Computed values

We ran OFR2 on TaSe2 [R-3m] (-0.8% biaxial strain in the (0001) plane) and found that its average DOS within approximately ±0.2 eV of the Fermi level is 0.538 states/eV per atom and its avg. Fermi velocity v_F is 4.950 10⁵ m/s.